We ran optB88-vdW//rev-vdW-DF2 on the reaction CCH2OH* → CH2C* + OH* on Co(0001) (remark: not checked against measurements) and found that its reaction energy (each species adsorbed separately) is -0.79 eV. When an O atom (bonded to 2 In and 2 Ga at 1.87 to 2.59 Å) in low-density amorphous structure of InGaZnO4 at 5.53 grams per cubic centimetre (defect-free quenched configuration #4) is calculated with HSE06 on r²SCAN geometries (remark: such values missed their lab check; a learned potential made the glass), the quadrupole coupling C_Q of ¹⁷O is -2.46 MHz. When the surface reaction CH3C(O)2CHC(CH)O(ads) + O(ads) → CH3C(O)2CC(CH)O(ads) + OH(ads) on Ru(10-15) is calculated with optB88-vdW//rev-vdW-DF2 (remark: not checked against measurements), the reaction energy (each species adsorbed separately) is 0.13 eV. When thermal ALD of Mo on Mo(110) from MoBr4, then chd (doses: 10 Pa for 2 s then 100 Pa for 10 s, with 5 s purges, chd: 1,3-cyclohexadiene) is calculated with a mean-field microkinetic model on RPBE//rev-vdW-DF2 (worse than guessing on published processes) (remark: this model missed its lab check; etching; that may be false, as this functional puts deposition too far uphill; etching may be this functional's error), the net Mo growth per cycle (400 °C) is -1.0 atoms/nm². We ran RPBE on r²SCAN geometries on a primary O recoil in HfO2 (monoclinic baddeleyite structure, axes a < b < c, β = 99°, bonded to 4 Hf, 192-atom cell at 0 K, kicked along [0.99 -1 -0.94], 71° from pointing at a bonded neighbour, on a line that passes 0.1 Å from the O atom 3.6 Å ahead, one trajectory after a recoil of 14.3 eV) (remark: not checked against measurements) and found that its energy stored in the relaxed damage is 4.90 eV. When the reaction Rh(hfac)(CO)2(g) + 5/2 chd(g) → Rh(s) + 5/2 C6H6(g) + 2 CF3CHO(g) + 2 CO(g) + CH4(g) (chd: 1,3-cyclohexadiene, hfac: hexafluoroacetylacetonate) is calculated with ωB97M-V with measured sublimation enthalpies (remark: this method missed its lab check), the reaction enthalpy at 298 K is -0.74 eV. When Si (Fd-3m, No. 227) (under equibiaxial tensile strain in the (111) plane, relaxed along the normal) is calculated with RPBE, the mean in-plane true stress (at 24% biaxial strain) is 15.5 GPa. When Zr2InN (P63/mmc) (r2SCAN structure) is calculated with r²SCAN + spin-orbit coupling, the mean Fermi velocity is 5.05 ×10⁵ m/s. When the gas-phase dissociative electron attachment e⁻ + SnH3(vinyl) → SnH2(vinyl)⁻ + H is calculated with B2GP-PLYP-D3(BJ)//ωB97X-D3(BJ) (remark: not checked against measurements), the thermochemical threshold energy at 0 K is 1.27 eV. When the reaction TiBr4* + Al* → TiBr3* + AlBr* on Al-terminated γ-TiAl(110) is calculated with harmonic transition-state theory on r²SCAN+rVV10//rev-vdW-DF2 (remark: the same calculation in rev-vdW-DF2 missed its lab check on barriers; the slab's lower magnetic state isn't used), the log10 of the forward rate constant in s⁻¹ (200 °C, per site at unit coverages) is 11.4, the log10 of the forward rate constant in s⁻¹ (300 °C, per site at unit coverages) is 11.6 and the log10 of the forward rate constant in s⁻¹ (400 °C, per site at unit coverages) is 11.7. We ran HSE06 on r²SCAN geometries on an O atom (neighbours Ga at 1.81 Å (which has 4 O), Ga at 1.85 Å (4 O), Ga at 2.17 Å (4 O); 2.59 Å from the defect) at an O vacancy holding one H (charge -1; as H on metal; the missing O was bonded to 3 Ga; nearest metals Ga at 1.4 Å, Ga at 1.6 Å, Ga at 2.2 Å, Ga at 3.4 Å and Zn at 3.4 Å) in amorphous Ga-Zn mixed oxide with a molar Ga-to-Zn ratio of 2:1 (remark: such values missed their lab check; a learned potential made the glass; metals trap two of the electrons, and in HSE06 such forms are almost never as stable as charge +1) and found that its quadrupole coupling C_Q of ¹⁷O is -5.79 MHz and its field-gradient asymmetry η is 0.82. When the gas-phase reaction SiH2(NHtBu)2 → SiH2(NHtBu) + NHtBu is calculated with CCSD(T)//PBE0-D3(BJ) (remark: not checked against measurements), the bond dissociation enthalpy at 298 K is 419.7 kJ/mol. When the nearest metal to an H on metal at interstitial H (charge -1) in amorphous In-Zn mixed oxide with a molar In-to-Zn ratio of 1:3 is calculated with HSE06 ΔSCF on r²SCAN geometries (remark: not checked against measurements; a learned potential made the glass; some sites include a lasting rearrangement of the glass; most sites probably have a lower form), the scatter (1σ) of the core-level Zn 2p binding-energy shift (over 15 sites where that is Zn) is 0.21 eV. When an extra Rh atom in amorphous Ta4N5 (relaxed from the largest voids, mean over sites) is calculated with PBEsol on r²SCAN geometries (remark: not checked against measurements; a learned potential made the glass; the glass settled further at some sites), the solution energy (against bulk Rh) is 0.17 eV. We ran PBE0-D3(BJ)//ωB97X-D3(BJ) on the gas-phase ion-pair formation e⁻ + B(vinyl)2 → B(vinyl)⁺ + C2H3⁻ + e⁻ (remark: not checked against measurements) and found that its thermochemical threshold energy at 0 K is 12.17 eV. We ran r²SCAN ΔSCF on r²SCAN+rVV10 geometries on a Mo atom (bonded to 6 F, and to O of the surface) of intact adsorbed MoF6 on Ir(111)-(2×2) with 0.25 ML of O in fcc sites (coverage = 0.98/nm2) (remark: not checked against measurements; partly dissociated, with a bond stretched by over 18%; a bond of the surface opens; less sure for a transition metal in a compound) and found that its core-level Mo 3d5/2 binding-energy shift (relative to Mo bonded to 6 F in gaseous MoF6, after adding the adsorbate-free surface's work function) is -6.20 eV, its initial-state part of the Mo 3d5/2 shift (relative to Mo bonded to 6 F in gaseous MoF6, after adding the adsorbate-free surface's work function) is -2.42 eV and its final-state (screening) part of the Mo 3d5/2 shift (relative to Mo bonded to 6 F in gaseous MoF6, after adding the adsorbate-free surface's work function) is -3.78 eV. When an O atom (bonded to 3 In; 2.97 Å from the defect) at an O vacancy holding one H (charge +1; as H on metal; the missing O was bonded to 3 In and 1 Zn; nearest metals Zn at 1.8 Å, In at 2.2 Å, In at 2.3 Å, In at 2.5 Å and In at 3.6 Å) in amorphous In-Ga-Zn-O (In:Ga:Zn = 5:1:3) is calculated with r2SCAN meta-GGA (remark: not checked against measurements; a learned potential made the glass; without the cell's charged background, about 0.2 eV higher per unit of positive charge; with the core hole its sign may differ), the initial-state O 1s binding-energy shift (relative to its element's mean in the defect-free film) is -0.25 eV and the initial-state O 1s binding-energy shift (relative to the same atom without the defect) is 0.15 eV. When GB diffusion of Te in the Σ5 (210)[001] symmetric tilt GB of fcc Ag is calculated with DFT (PBEsol) (remark: the same calculation in r2SCAN missed its lab check; may depend on the cell's width), the activation energy including any defect formation (along [001]) is 0.77 eV, the activation energy in the easiest direction minus the bulk's is -0.69 eV and the activation energy in the easiest direction minus the bulk's, plus the segregation energy is -1.33 eV. We ran harmonic transition-state theory on rev-vdW-DF2 on Ni(PF3)2* dissociation into Ni(PF3)* and PF3* on the Ni/Si-terminated NiSi(111) surface (remark: this method missed its lab check on barriers) and found that its log10 of the forward rate constant in s⁻¹ (200 °C) is 8.8, its log10 of the forward rate constant in s⁻¹ (300 °C) is 9.5, its log10 of the forward rate constant in s⁻¹ (400 °C) is 10.0 and its log10 of the backward rate constant in s⁻¹ (300 °C, per site at unit coverages) is 5.2. We ran PBEsol on r²SCAN geometries on the mean line of the regular Al atoms 3 to 5.5 Å from the metal in the amorphous Al2O3 in a stack of amorphous Al2O3 between TiN(001) electrodes (remark: one small model of the interface; the stack has a lower, rebuilt form; the frozen core made Al's shifts 12% off in test molecules) and found that its standard deviation over atoms of the initial-state Al 2p shift is 0.40 eV. When TiSi2 (Fddd) (C54 structure, axes b < a < c, in shear on (001) along [010], other stresses relaxed) is calculated with r2SCAN meta-GGA, the strain energy (at 1.4% shear strain) is 1.0 meV/atom, the strain energy (at 3.5% shear strain) is 6.4 meV/atom, the strain energy (at 7% shear strain) is 25.0 meV/atom, the strain energy (at 10.5% shear strain) is 55.4 meV/atom, the strain energy (at 14% shear strain) is 96.9 meV/atom and the strain energy (at 17.5% shear strain) is 148.7 meV/atom. When a MoS2 bilayer capped with a WS2 monolayer and stacked AbA BaB AcA from bottom to top (stacking notation starts at the bottom, capitals mark anions, common in-plane lattice imposed on the layers) is calculated with DFT-LDA (remark: not checked against measurements), the valence band maximum relative to the vacuum above is -5.498 eV and the conduction band minimum relative to the vacuum above is -4.552 eV. We ran r²SCAN on HSE06 geometries on a pair made of an interstitial H atom and a Ge dopant on a Si site in beta-Si3N4 (P6_3/m, No. 176) (charge 0, spin 1/2, about Cs symmetry, nucleus: Si with 4 N at 1.71 to 1.77 Å, 2.77 Å from the atom with the most spin, mean of 2 alike) (remark: this charge is never the stable one) and found that its net spin on the atom (in its Voronoi cell) is 0.002 electrons. When the gas-phase reaction Cu3Cl3 → 3 CuCl is calculated with ωB97M-V//PBE0-D3(BJ) (remark: not checked against measurements; unsure, as CCSD(T) disagrees), the dissociation enthalpy at 298 K is 520.1 kJ/mol. We ran HSE06 hybrid DFT on near-interfacial V_O defect with one H atom added, a-HfO2 on a-SiO2 (1.2 Å into the a-HfO2 from interface 1) (remark: one site in one model) and found that its net spin moment (charge state +1) is 0.00 μB, its length of the H atom's shortest bond, to Hf (charge state +1) is 2.021 Å and its intrinsic atomic orbital (IAO) charge of the H atom (charge state +1) is -0.33 e. When CF3COOH on an initially clean (110) surface of RuO2 (adsorbed without dissociation, 0.85/nm²) is calculated with r²SCAN+rVV10 (remark: the slab's magnetism is unchecked; the slab's magnetism is probably much exaggerated; at best metastable, as a reacted form is lower in r2SCAN+rVV10), the deformation energy of the surface is 0.11 eV, the deformation energy of the adsorbate is 0.11 eV, the interaction energy of the deformed adsorbate and surface is -1.66 eV and the nonlocal dispersion term of the adsorption energy is -0.33 eV. We ran rev-vdW-DF2 on Mo(N(CH3)2)4 adsorbed on Si-terminated tetragonal MoSi2(112) (remark: this method missed its lab check on binding energies; some starts fell apart, so it may be short-lived) and found that its harmonic free energy of adsorption at 10 Pa (200 °C) is -0.10 eV, its harmonic free energy of adsorption at 10 Pa (300 °C) is 0.21 eV and its harmonic free energy of adsorption at 10 Pa (400 °C) is 0.52 eV. When the monoclinic P21/c phase of Hf0.5Zr0.5O2 with 3.12 cat.% Ge and an uncompensated O-vacancy site fraction of 3.12% (zero pressure, one Zr16Hf15GeO62 SQS) is calculated with DFT (PBEsol) (remark: not checked against measurements), the mean static permittivity (at fixed strain) is 19.6, the mean optical permittivity is 5.31, the lowest principal static permittivity (at fixed strain) is 16.1, the middle principal static permittivity (at fixed strain) is 20.1 and the highest principal static permittivity (at fixed strain) is 22.6. When titanium at the Σ3 (111)[1-10] symmetric tilt grain boundary in fcc copper (on an Cu site in the boundary plane, one solute per 0.66 nm²) is calculated with r2SCAN meta-GGA (remark: this method missed its lab check), the segregation energy from a substitutional site in bulk Cu (negative if bound) is 0.05 eV. When Sc-doped wurtzite AlN with Sc on 45.8% of cation sites (zero stress, one Al26Sc22N48 SQS supercell, best unconstrained minimum-energy path found for switching 48 f.u.) is calculated with r²SCAN+rVV10 (remark: the saddle is unconfirmed), the volume per cation site (at the transition state) is 22.90 Å³, the c/a ratio (at the transition state) is 1.282 and the calculated band gap (at the transition state) is 1.69 eV. We ran r²SCAN+rVV10 on the reaction Si-CH3 + H2 → Si-H + CH4 of one molecule with one Si-CH3 bond in methyl-terminated OSG (SiCOH) with Me/Si ≈ 0.33 (Si30C10O55H30 cell) (product of attack on Si (linked to 3 O, 1 C) with C leaving (linked to 3 H, 1 Si, at 111°/111°/111° to the bond), for one representative linkage of 1.84 Å) (remark: the glass is a bond-switching model) and found that its distance from the attacked Si to the molecule's attacking H is 1.47 Å. When the gas-phase dissociative electron attachment e⁻ + EtOH → CH2CH2OH + H⁻ (parent molecule: ethanol) is calculated with B2GP-PLYP-D3(BJ)//ωB97X-D3(BJ) (remark: not checked against measurements), the thermochemical threshold energy at 0 K is 3.73 eV.